Calculations on monoclinic PtCa<sub>4</sub> (space group P2/m, no. 10) with HISS yield a theoretical energy band gap of 0.0 eV.
With r2SCANh, we obtain for tetragonal CdLi<sub>2</sub>SiTe<sub>4</sub> (space group I-42m, no. 121) a theoretical energy band gap of 2.2 eV.
Calculations on tetragonal NiMn<sub>3</sub>As (space group P-4m2, no. 115) (constrained to the Mn<sub>3</sub>PtAs lattice) with DFT (r2SCAN) yield an electronic density of states near the Fermi level (within about 0.4 eV) of 0.487 states/eV per atom, a highest Gamma-point phonon wavenumber of the calculated cell of 272.6 cm^-1 and a max. atomic spin moment m<sub>s</sub> of 4.123 μ_B.
Calculations on monoclinic As<sub>2</sub>Te<sub>2</sub>Se (space group P2<sub>1</sub>/m, no. 11) with DFT (LDA) yield a cell volume per atom of 27 A^3/atom.
With DFT-PBEsol, we obtain for orthorhombic Ga<sub>2</sub>InP<sub>3</sub> (space group Cmc2<sub>1</sub>, no. 36) (under biaxial strain of +2.4% in the (100) plane) a lowest optical-branch frequency at the BZ center (negative for an imaginary mode) of 53.34 cm^-1.
With PET-OMAD-S (machine-learned potential), we obtain for tetragonal Mo<sub>5</sub>Zr<sub>2</sub>Ta (space group I4/mmm, no. 139) a lowest optical-branch frequency at the BZ center (negative for an imaginary mode) of 105.3 cm^-1.
Calculations on orthorhombic Rb<sub>2</sub>KCsBr<sub>4</sub>F<sub>4</sub> (space group Amm2, no. 38) with DFT-PBEsol yield an orientationally averaged electronic relative permittivity ε<sub>r</sub>,∞ of 2.883 and an isotropically averaged refractive index n(λ → ∞) of 1.698.
With optB86b-vdW, we obtain for hexagonal ZnHf<sub>4</sub>GeC<sub>2</sub> (space group P-6m2, no. 187) (remark: doubtful: the average over energy may be far from the value at the Fermi level itself, and can even change the other way) an electronic density of states near the Fermi level (within about 0.2 eV) of 0.458 states/eV per atom.
With DD-RSH-CAM, we obtain for tetragonal AlB<sub>2</sub>N<sub>2</sub>P (space group I-4m2, no. 119) (+3% strain along the [001] axis, no transverse cell relaxation) a theoretical energy band gap of 2.4 eV.
Calculations on La2InGa (space group Fm-3m) with DFT-PBEsol yield a theoretical energy band gap of 0.0 eV.
Calculations on trigonal BiMgCsBr<sub>6</sub> (space group P312, no. 149) with hybrid DFT (HSE06) yield a theoretical energy band gap of 4.4 eV.
Calculations on trigonal Al<sub>5</sub>InP<sub>4</sub>As<sub>2</sub> (space group P3m1, no. 156) (constrained to the InAl<sub>5</sub>P<sub>4</sub>Sb<sub>2</sub> lattice) with rMS-RPBEl yield a theoretical lowest direct bandgap of 1.155 eV.
With hybrid DFT (HSE06), we obtain for orthorhombic GaZnAuTi (space group Pmmm, no. 47) (remark: without LO-TO splitting) a maximum zone-center phonon frequency (no LO-TO splitting) of 270 cm^-1.
With rVV10, we obtain for monoclinic Y<sub>2</sub>H<sub>2</sub>Te<sub>3</sub>Se (space group Pm, no. 6) an enthalpy of formation of -0.9 eV atom⁻¹.
With DFT (r2SCAN), we obtain for cubic AlCu<sub>2</sub>Hf (space group Fm-3m, no. 225) (constrained to the TiCu<sub>2</sub>Al lattice) a theoretical energy band gap of 0.0 eV.
With DFT (r2SCAN), we obtain for TlCdBiCl6 (space group P312) (remark: without LO-TO splitting) a maximum zone-center phonon frequency (no LO-TO splitting) of 248 cm^-1.
With hybrid DFT (HSE06), we obtain for tetragonal Zn<sub>2</sub>Ag<sub>2</sub>Y (space group I4/mmm, no. 139) (under biaxial strain of +2.4% in the (110) plane) a lowest optical-branch frequency at the BZ center (negative for an imaginary mode) of 81.09 cm^-1.
Calculations on orthorhombic Nb (space group Fddd, no. 70) (under biaxial strain of +0.75% in the (010) plane) with EAM (force field) yield an energy difference ΔE with respect to the unstrained lattice of 1.138 meV atom⁻¹ and a half-trace of the in-plane stress tensor (compression negative) of 1.306 GPa.
Calculations on tetragonal InCu<sub>2</sub>Mg<sub>3</sub> (space group P4/mmm, no. 123) with DFT (r2SCAN) yield a D<sub>calc</sub> of 4.920 g/cm3 and an average nearest-neighbor distance of 2.767 Å.
Calculations on monoclinic AlB<sub>3</sub>N<sub>3</sub>P (space group Cm, no. 8) with DFT-PBEsol yield a theoretical lowest direct bandgap of 0.885 eV.
With LAK, we obtain for tetragonal TaTi<sub>2</sub>N<sub>3</sub> (space group I4/mmm, no. 139) an electronic density of states near the Fermi level (within about 0.2 eV) of 0.422 states/eV per atom.
With DFT (r2SCAN), we obtain for tetragonal AlPd<sub>2</sub>Mg (space group P4/mmm, no. 123) a lattice parameter a of 3.044 Å, a c lattice constant of 6.478 Å, a D<sub>calc</sub> of 7.309 g/cm3, an average nearest-neighbor distance of 2.653 Å and a mean separation ⟨d⟩ between palladium and its 13 closest neighbors of 2.823 Å.
With r2SCAN+rVV10, we obtain for monoclinic Sn<sub>2</sub>CdPbSe<sub>4</sub> (space group C2/m, no. 12) a cell volume per atom of 26 A^3/atom.
Calculations on monoclinic La<sub>3</sub>P<sub>2</sub>Se (space group C2/m, no. 12) with DFT (r2SCAN) yield a theoretical energy band gap of 0.0 eV.
With DFT (LDA), we obtain for trigonal V<sub>2</sub>HfSSe<sub>5</sub> (space group P3m1, no. 156) an electronic density of states near the Fermi level (within about 0.2 eV) of 0.482 states/eV per atom, a spin polarization near E<sub>F</sub> of 32.94 % and a max. atomic spin moment m<sub>s</sub> of 0.934 μ_B.
With hybrid DFT (HSE06), we obtain for cubic SnAuCd (space group F-43m, no. 216) an electronic density of states near the Fermi level (within about 0.2 eV) of 0.274 states/eV per atom and a Fermi velocity averaged over the Fermi surface of 12.67 10⁵ m/s.
Calculations on K3TaS2Se2 (space group Fmm2) with MN12-SX yield a theoretical energy band gap of 3.0 eV.
Calculations on Ir5Rh3 (space group P4/mmm) with DFT-PBEsol yield a bulk modulus B<sub>0</sub> of 352 GPa.
Calculations on SrPtSn2Si (space group I4mm) with DFT (r2SCAN) yield a cell volume per atom of 23 A^3/atom.
With DFT (r2SCAN), we obtain for rhombohedral SnGeSSe (space group R3m, no. 160) ((0001) biaxial strain, ε<sub>∥</sub> = +4.5%, ε<sub>⊥</sub> = 0) an energy difference ΔE with respect to the unstrained lattice of 31.17 meV atom⁻¹ and a half-trace of the in-plane stress tensor (compression negative) of 4.238 GPa.
With DFT (LDA), we obtain for orthorhombic AlGaCuZr (space group Pmmm, no. 47) an enthalpy of formation of -0.5 eV atom⁻¹.
With PET-OMat-S (machine-learned potential), we obtain for rhombohedral Ga<sub>2</sub>Mg<sub>6</sub>CaSr<sub>3</sub> (space group R3m, no. 160) an aggregate shear-wave velocity V<sub>S</sub> of 2.124 km/s and a Debye temperature from elastic constants of 231.0 K.